FeN₄ (space group P1̄, #2), C substitutional on N (C_N) (3-fold site), 1 out of 28; HISS; net spin moment of the cell 1 μB; largest spin moment on one atom 1.028 μB
FeCuSb, film with its surfaces parallel to the (100) planes, ≈8-Å-thick layer; r²SCAN; work function 4.5 eV